Task: estimate the DFT (r2SCAN) result for Bi4O5F2 in P-1.
Answer: energy above the convex hull 95 meV atom⁻¹, cohesive energy per atom 3.83 eV/atom, density 8.17 g cm⁻³ and E_form (SOC) -1.389 eV/atom

Q: What does DFT (r2SCAN) give for FeSc2Y in P2_1/m?
A: The V/N is 23.1 Å3/atom.

Q: What does r2SCAN+rVV10 give for C12H16AgClN4O6 in P-42_1c?
A: The density is 1.79 g cm⁻³.

Q: What does DFT (r2SCAN) give for BaSc4S6 in Cmcm?
A: The Re(ε) at 633 nm is 3.7 and the imaginary relative permittivity (2nk) at 633 nm is 1.7.

Q: What does r2SCAN+rVV10 give for CdPbCl4 in C2/m?
A: The electron effective mass parallel to the layers is 0.55 m₀, the n-type DOS effective mass is 1.1 m₀, the conduction band effective density of states N_c at 300 K is 3e+19 per cm³, the energy separation to the next conduction band is 0.16 eV, the hole effective mass is 2.0 m₀ and the hole eff. mass (in-plane) is 1.6 m₀.

Task: estimate the r2SCAN+U+rVV10 result for Mo2O5 in Pmmn.
Answer: zz component of the Mo electric-field-gradient tensor in its principal axis system 16.9 ×10²¹ V/m², η_Q(Mo) 0.42, size of the Mo NMR quadrupolar coupling C_Q 8.98 MHz and highest NQR transition frequency for Mo 2.61 MHz

Q: What does DFT (r2SCAN) give for Rh4LaSr2Sb3 in P-4m2?
A: The plasma frequency is 2.57 eV, the rms electron group velocity at E_F is 3.66 ×10⁵ m/s, the ρ_0 × λ is 29.0 ×10⁻¹⁶ Ω m², the lowest plasma frequency ω_p is 1.79 eV, the largest principal value of ω_p is 2.88 eV and the resistivity–mean free path product along the best axis is 23.3 ×10⁻¹⁶ Ω m².

Q: What does DFT (r2SCAN) give for Ag3Ca3P in Cmcm?
A: The unscreened Drude plasma frequency ħω_p is 2.91 eV, the smallest eigenvalue of the unscreened plasma frequency tensor is 1.07 eV, the energy of the lowest-lying plasmon is 8.82 eV, the −ε′/ε″ (633 nm) is 0.03, the total solar absorptance of an opaque surface is 45 % and the T_vis of a 10 nm film is 37 %.

Task: estimate the DFT (r2SCAN) result for Cr4UC4 in I4/m (remark: metallic, and in good metals electrons carry most of the heat).
Answer: Pugh ratio (K/G) 1.59, longitudinal elastic wave velocity (v_l) 6.42 km/s, shear wave velocity 3.76 km/s, v_m 4.16 km/s, T_Debye 560 K and minimum lattice thermal conductivity 1.6 W/(m K)

Q: What does r2SCAN+rVV10 give for ordered Mg0.5Cd0.5SnP2 in I-4?
A: The bulk elastic modulus is 66 GPa.

Q: What does r2SCAN+rVV10 give for In3Se4 in R-3m?
A: The plasma frequency is 3.38 eV, the rms electron group velocity at E_F is 8.81 ×10⁵ m/s, the ρ_0 × λ is 38.4 ×10⁻¹⁶ Ω m², the lowest plasma frequency ω_p is 1.21 eV, the largest principal value of ω_p is 4.05 eV and the resistivity–mean free path product along the best axis is 26.8 ×10⁻¹⁶ Ω m².

Task: estimate the DFT (r2SCAN) result for YZn4Ga2 in Cmmm.
Answer: modulus of rigidity 46.0 GPa, elastic modulus 117 GPa, Poisson's coefficient ν 0.27, density 6.88 g cm⁻³, bulk modulus −V(∂P/∂V) 86.1 GPa and universal anisotropic index 0.08